aluminum nitride (AlN), scandium replacing aluminum next to titanium replacing aluminum, charge -1, spin 1, about Cs symmetry, nucleus: Al with 4 N at 1.85 to 1.92 Å, 3.27 Å from the atom with the most spin, mean of 2 alike by r2SCAN on HSE06 geometries (remark: the isotropic part lacks core polarization) => isotropic ²⁷Al hyperfine coupling a 2.84 MHz, axial ²⁷Al hyperfine coupling b (A∥ = a + 2b) 0.31 MHz
otherwise adsorbate-free Ge(001)-(2×1), reaction GeH2* → GeH* + H* (decomposition of an adsorbed fragment; the group's H moves to a surface Ge atom that is bonded to its site) bridging neighbouring atoms of two dimers in one row (Ge and Ge), 2.56 nm² surface cell by rev-vdW-DF2//r2SCAN+rVV10 (remark: not checked against measurements; other bonds change too; the surface rearranged as it relaxed) => reaction energy -0.44 eV
reaction of Sn(OH)(CH3)2(OSn(OH)2(CH3)) with H2O2 in water to yield Sn(OH)(CH3)2(OOH) and Sn(OH)3(CH3), 1 M in pure H2O, no dissociation, no explicit solvent waters by ωB97M-V/C-PCM//B3LYP-D4 (remark: checked against only a few measurements) => Gibbs energy of reaction at 25 °C 3.7 kJ/mol
clean Si0.5Ge0.5(001)-2×1, band of the antisymmetric deformation of GeH3 bonded to Si (2 modes per cell) at the reacting site after the step GeH4(g) → GeH3* + H* (at the two atoms of one dimer (bare Si and bare Si)), cell area 2.5 nm² by r2SCAN+rVV10 (remark: not checked against measurements; the product may have lower forms) => infrared intensity (per cell, field normal to the surface) 2.1 km/mol
bare bixbyite In2O3(111), ligand transfer O* + SOF2 → O-SOF* + F*, which hands F to a top In atom (originally bonded to 5 O), 1.78 nm² cell by HSE06-D3(BJ)//r2SCAN+rVV10 (remark: not checked against measurements) => reaction energy (from the separated reactants to the product) -0.93 eV
disilicon dinitride oxide (Si2N2O) (Cmc2_1, No. 36), tungsten diffusing interstitially, path: the lowest for long-range travel along one line, charge +2 by PBEsol (remark: a change of spin could lower the barrier; not checked against measurements) => migration barrier 1.05 eV, migration volume (positive if pressure raises the barrier) 7.3 Å³
interstitial O near the a-SiO2/a-InGaZnO4 interface (model 2), site in a-InGaZnO4 at 5.2 Å from interface no. 2, bound to 1 O in the +2 state and to 1 Si plus 2 Zn in the -2 state by r2SCAN (remark: one site in one model; the defect moves or rebonds away from this site; its depth differs with its charge; the same calculation in HSE06 missed its lab check) => effective correlation energy U (charge +1) 0.36 eV, effective correlation energy U (charge 0) 0.56 eV, effective correlation energy U (charge -1) -0.17 eV
beta-silicon nitride (P6_3/m, No. 176), carbon replacing silicon next to the nitrogen vacancy, at the N site with 3 Si neighbors (average distance 1.73 Å), spin moment 1 μB in the 0 charge state and 0 μB in the -1 charge state, with the -1 charge state in a metastable structure by HSE06 => mass-weighted displacement ΔQ between the charge states (0/-1) 2.74 amu^½ Å, largest displacement of an atom between the charge states (0/-1) 0.35 Å
Th diffusion along the Σ3(112)[1-10] symmetric tilt GB in fcc Ir by PBEsol (remark: the same calculation in r2SCAN missed its lab check) => segregation energy from its most stable site in bulk Ir (negative if bound) -1.93 eV
rhombohedral perovskite LAO, aluminum vacancy, N↑ − N↓ equivalent to 3 μB at q = +2 and 2 μB at q = +1 by HSE06 (remark: the same atoms are lower as another defect; the spin is unsure; such values missed their lab check) => effective phonon energy (charge +2, along the +2/+1 configuration coordinate) 24 meV, relaxation energy (charge +1, from the geometry of charge +2) 1.45 eV, Huang Rhys factor (charge +1, from the geometry of charge +2) 43, effective phonon energy (charge +1, along the +2/+1 configuration coordinate) 29 meV
Si–Si bond cleavage in the silicon cluster model SiH2F-SiH3 by HF2⁻ in the presence of NH4⁺ in aqueous solution, associative reaction path, 1 M etchant as a preformed complex, 3 added explicit waters by ωB97M-V/SMD//B3LYP-D4 (remark: this method missed its lab check) => Gibbs energy of the reactant complex relative to the separated reactants (25 °C) 16.9 kJ/mol, Gibbs energy of the first transition state relative to the separated reactants (Si-F forms and 2 H transfers, 25 °C) 31.2 kJ/mol, Gibbs energy of the first intermediate relative to the separated reactants (adduct, 25 °C) 12.0 kJ/mol, Gibbs energy of the second transition state relative to the separated reactants (Si-Si breaks, 25 °C) 72.7 kJ/mol, Gibbs energy of the second intermediate relative to the separated reactants (with the bond broken and a new group on the center, 25 °C) 65.9 kJ/mol, Gibbs energy of the third transition state relative to the separated reactants (Si-O forms and 3 H transfers, 25 °C) 66.1 kJ/mol
loss of H⁺ from [Ce(C4H4O6)(H2O)6]⁺ to give [Ce(C4H4O6)(OH)(H2O)5] in water, ligand, in any protonation state: L-tartrate by ωB97M-V/SMD//B3LYP-D4 with no outer waters and a literature proton hydration energy (remark: this method missed its lab check; the method's mean absolute error on like measurements is 4.1 log units) => pKa at 25 °C 10.2, standard Gibbs energy of reaction at 25 °C 58.4 kJ/mol
HfZrO4 (Pc), C on O's site next to Mg on Hf's site, polar orthorhombic phase, Hf and Zr in alternate (001) planes, charge +1, spin 1/2, on the O site with 2 Hf and 1 Zr at a mean 2.11 Å, about C1 symmetry, nucleus: O with 2 Zr at 2.10 to 2.30 Å and 2 Hf at 2.13 to 2.20 Å, 2.61 Å from the atom with the most spin by HSE06 (remark: this charge is never the stable one) => principal ¹⁷O hyperfine value (smallest in size) -8.59 MHz, principal ¹⁷O hyperfine value (middle in size) -8.69 MHz, principal ¹⁷O hyperfine value (largest in size) -19.1 MHz, core-polarization part of the isotropic ¹⁷O hyperfine coupling 2.35 MHz
AlH2(CH3) on the θ-CuAl2(101) surface terminated by Al and Cu by detailed balance with unit sticking on rev-vdW-DF2 (remark: this method missed its lab check on binding energies) => log10 of the desorption rate constant in s⁻¹ (200 °C) 0.7, log10 of the desorption rate constant in s⁻¹ (300 °C) 3.5, log10 of the desorption rate constant in s⁻¹ (400 °C) 5.5
reaction Ti(CH3)2(NH3)Cp2* → Ti(CH3)2Cp2* + NH3* on N/Ti-terminated TiN(100) by rev-vdW-DF2 => Ti-N distance in the transition state (breaking bond) 2.51 Å, magnitude of the transition state's imaginary frequency (rigid slab) 482 cm-1, net Bader charge on the adsorbate in the transition state -0.28 e, zero-point correction to the forward barrier -0.04 eV
monoclinic zirconium dioxide (P2_1/c, No. 14), aluminum replacing zirconium next to germanium replacing zirconium, charge 0, spin 1/2, about C1 symmetry, nucleus: Zr with 7 O at 2.03 to 2.29 Å, 2.21 Å from the atom with the most spin by r2SCAN on HSE06 geometries (remark: a lower, rearranged state exists) => quadrupole coupling eQVzz/h of ⁹¹Zr 32.5 MHz, net spin on the atom (in its Voronoi cell) -0.009 electrons
Hf(CH3NCH2)(N(CH3)2)2Cp adsorbed on Si-terminated HfSi(210) (axes b < c < a) by RPBE//rev-vdW-DF2 (remark: the same calculation in rev-vdW-DF2 missed its lab check) => formation energy (against Hf(s), CH4(g), NH3(g) and H2(g)) 12.28 eV
deprotonation of [Cr(CH3N5)(OH)(H2O)4]²⁺ in water to give [Cr(CH3N5)(OH)2(H2O)3]⁺ and H⁺, ligand, in any protonation state: 5-aminotetrazolate by PBE0-D3(BJ)/SMD//B3LYP-D4 with no outer waters and a literature proton hydration energy (remark: the same calculation in ωB97M-V/SMD missed its lab check; the method's mean absolute error on like measurements is 4.1 log units) => pKa at 25 °C 3.1
rearranged form of bare C54-TiSi2(001), after adsorbing 15.3 N per nm², removal of one surface atom as Ti(g), 1.57 nm² cell by RPBE//r2SCAN+rVV10 (remark: not checked against measurements; a rebuilt layer, which a real surface needn't reach; an upper bound) => removal energy (at the easiest site found, with any ligands taken from the surface) 7.07 eV
Ga-Zn-O in the amorphous phase (Ga:Zn at. ratio 1:5), O atom (neighbours Ga at 1.84 Å (which has 3 O), Zn at 1.98 Å (4 O), Zn at 2.01 Å (4 O), Zn at 2.26 Å (5 O); 2.86 Å from the defect) at an O vacancy (charge 0; the missing O was bonded to 2 Ga and 1 Zn; nearest metals Ga at 1.4 Å, Ga at 1.6 Å, Zn at 1.7 Å, Zn at 3.3 Å and Zn at 3.4 Å) by LAK with a full core hole on r2SCAN geometries (remark: such values missed their lab check; a learned potential made the glass) => shift of the onset of the O K-edge absorption (relative to the same atom without the defect) -0.50 eV, shift of the centroid of the O K-edge absorption (relative to the same atom without the defect) -0.03 eV
α-Al2O3(0001) (hydroxylated, bridging OH: 15.3 nm⁻²), band of the rock of CH2 bonded to two C (the higher in wavenumber of 2 such; one mode per cell) at the reacting site after the step Ru(chd)(CO)3 → Ru(chd)(CO)2* + CO (chd = 1,3-cyclohexadiene), cell area 1.4 nm² by rev-vdW-DF2 (remark: not checked against measurements; the product may have lower forms) => infrared intensity (per cell, field normal to the surface) 1.4 km/mol
single adsorbed aluminum atom on (110)-oriented copper strained 3% in biaxial tension by PBEsol (remark: not checked against measurements; the adatom is metastable, as it's lower once it enters or rearranges the surface) => hopping diffusion barrier in the easiest direction 0.169 eV, hopping diffusion barrier in the second easiest direction 1.132 eV, barrier for exchange with a surface atom 0.192 eV
RhCl(CO)2 + B → Rh(CO)2 + BCl reaction with all species adsorbed on Rh(100) by harmonic transition-state theory on RPBE//rev-vdW-DF2 => log10 of the forward rate constant in s⁻¹ (200 °C, per site at unit coverages) 5.2, log10 of the forward rate constant in s⁻¹ (300 °C, per site at unit coverages) 6.5, log10 of the forward rate constant in s⁻¹ (400 °C, per site at unit coverages) 7.4, log10 of the backward rate constant in s⁻¹ (300 °C, per site at unit coverages) 5.8
silicon (Si), substitutional bismuth impurity next to a substitutional tellurium impurity, N↑ − N↓ equivalent to 1 μB at q = +2 and 0 μB at q = +1 by HISS (remark: one charge is never the lowest (negative U); it has rearranged away from the named sites; the pair isn't bound at some charges) => mass-weighted displacement ΔQ between the charge states (+2/+1) 9.43 amu^½ Å, largest displacement of an atom between the charge states (+2/+1) 0.63 Å
4H-silicon carbide (P6_3mc, No. 186), scandium replacing silicon next to an oxygen interstitial defect, 4H polytype, charge +1, spin 1, on the quasi-cubic site of Si, about C1 symmetry, nucleus: Sc with 1 O at 2.03 Å and 5 C at 2.08 to 2.63 Å, part of the defect, 2.48 Å from the atom with the most spin by HSE06 (remark: the ground state is unsure) => net spin on the atom (in its Voronoi cell) 0.151 electrons, net p spin on the atom (in its PAW sphere) 0.036 electrons, net d spin on the atom (in its PAW sphere) 0.152 electrons
m-HfO2(010) with TiN(001) top and bottom electrodes and 7.5 additional O atoms per nm², O atom (bonded to 1 H at 1.01 Å, 1 Ti at 2.05 Å and 2 Hf at 2.33 to 2.34 Å; bonded to the added H; 2.2 Å into the monoclinic HfO2(010) from the electrode's outer plane) at H on O's site (2.0 Å into the monoclinic HfO2(010) from the electrode's outer plane) in a stack by PBEsol ΔSCF on r2SCAN geometries (remark: atoms' shifts narrowly missed their lab check; one small model of the interface; includes a wider rearrangement of the stack; atoms move off their sites) => core-level O 1s binding-energy shift (relative to the same atom without the defect) 1.34 eV, initial-state part of the O 1s shift (relative to the same atom without the defect) 0.61 eV, final-state (screening) part of the O 1s shift (relative to the same atom without the defect) 0.73 eV
layered hexagonal (held flat) AlN with Zn on 8.33% of the cation sites and Ti on 8.33% of the cation sites, clamped to the wurtzite phase's (0001) plane at +2% biaxial strain, one quasi-random Al40Zn4Ti4N48 cell by r2SCAN+rVV10 (remark: not checked against measurements) => energy relative to the wurtzite film 221.2 meV per formula unit
am-Ga2O3, Ga atom (bonded to 5 O; 3.57 Å from the defect) at interstitial H (charge +1; as a hydroxyl; nearest metals Ga at 2.4 Å, Ga at 2.4 Å, Ga at 2.6 Å, Ga at 2.7 Å and Ga at 3.4 Å) by r2SCAN (remark: such values missed their lab check; a learned potential made the glass; the sign means little, as η is near 1) => quadrupole coupling C_Q of ⁷¹Ga 8.8 MHz, field-gradient asymmetry η 0.91
Al3O3N in non-crystalline form, reaction Al-N + HCl → Al-Cl + H-N of one molecule with one Al-N bond, single site chosen for low TS energy, bond length: 1.87 Å, attacked Al coordination: 2 O + 2 N, leaving N coordination: 4 Al, angles to the bond at that N: 82°, 110°, 156° by PBE0-D3(BJ) on r2SCAN+rVV10 geometries (remark: the same calculation in r2SCAN+rVV10 missed its lab check on reaction energies; a learned potential made the glass; other bonds change too; the search is unsure in glasses with a metal; the molecule falls apart with no barrier) => reaction energy (from the free gas and the empty glass, negative if favourable) 0.06 eV
CHF3 on anatase TiO2(101) fluorinated to 5.2 nm⁻² terminal F plus 5.2 nm⁻² bridging F, molecular adsorption, coverage 0.86 nm⁻² by r2SCAN+rVV10 => deformation energy of the surface 0.01 eV, deformation energy of the adsorbate 0.00 eV, interaction energy of the deformed adsorbate and surface -0.27 eV, nonlocal dispersion term of the adsorption energy -0.15 eV, zero-point energy change on adsorption 0.02 eV, highest harmonic wavenumber of the adsorbate 3116 cm-1
Ti (P63/mmc), interstitial Zn by RPBE on r2SCAN geometries (remark: not checked against measurements; it pushes an atom of Ti off its site) => solution energy (against bulk Zn) 2.11 eV
amorphous InGaZnO4 (cooled at 3 K/ps), O atom (bonded to 2 Ga and 1 Zn; 3.18 Å from the defect) at an O vacancy with one H 4.4 Å away (charge +1; as H on metal; the missing O was bonded to 2 Ga and 1 Zn; the metals nearest to the vacant site are Ga at 1.8 Å, Ga at 2.0 Å, Zn at 2.7 Å, Zn at 2.9 Å and Zn at 3.2 Å) by r2SCAN (remark: not checked against measurements; a learned potential made the glass; without the cell's charged background, about 0.2 eV higher per unit of positive charge; with the core hole its sign may differ) => initial-state O 1s binding-energy shift (relative to its element's mean in the defect-free film) 0.00 eV, initial-state O 1s binding-energy shift (relative to the same atom without the defect) -0.02 eV